Simulation summary

PBEsol predicts that Pd$_9$MoTa$_2$ (space group #123) ((001) plane strained biaxially by +3.6%) has a strain normal to the (001) plane of -4.341 %.
HSE06 predicts that Nb$_2$MgS$_4$ (space group #58) has a calculated band gap of 0.92 eV.
rVV10 gives Na$_2$H$_{16}$SO$_{12}$ (space group #2) ((001) biaxial strain, ε$_∥$ = +2.25%, ε$_⊥$ = 0) an energy relative to the unstrained cell of 1.801 meV/atom and a mean in-plane stress, positive in tension of 1.422 GPa.
r2SCAN predicts that PtNi2Ga (space group I-4m2) (at 2.5 GPa) has a change in volume of -1.129 %.
SevenNet-l3i5 (machine-learned potential) predicts that Co$_4$NiRu (space group #12) (remark: without LO-TO splitting) has a top optical phonon of 455 cm⁻¹.
OFR2 gives GaInAsSb (space group #123) an energy of formation of 0.00 eV per atom.
GW (G0W0 from r2SCAN) gives GaScRbF$_7$ (space group #74) a calculated band gap of 9.21 eV.
r2SCAN predicts that Zn$_2$SbMn$_3$O$_8$ (space group #166) (remark: not the ground state) has an elastic constant C13 of 103.6 GPa, an elastic constant C33 of 288.8 GPa, an elastic constant C44 of 55.19 GPa, a largest spin moment on one atom of 4.046 μB, a Poisson's ratio (Hill average) of 0.334 and a longitudinal speed of sound in a polycrystal of 6.501 km/s.
r2SCAN+rVV10 predicts that GaCrSe$_3$ (space group #11) (spin polarisation off) has a density of 5.775 g/cm³ and a mean distance to the nearest neighbour of 2.340 Å.
TM predicts that Mn$_2$LaSi$_2$N (space group #65) (+0.5% strain applied along the [100] axis) has a density of states within about 0.4 eV of the Fermi level of 0.584 states/eV per atom and a largest spin moment on one atom of 2.181 μB.
r2SCAN predicts that Hf$_3$GeO (space group #63) (-2.4% strain applied along the [100] axis) has a volume of 15.9 Å³ per atom.
TM predicts that Hg$_2$Pb$_3$S$_2$Te$_3$ (space group #8) (remark: doubtful: it includes the strain energy of another functional's geometry) has an energy of formation of -0.27 eV per atom.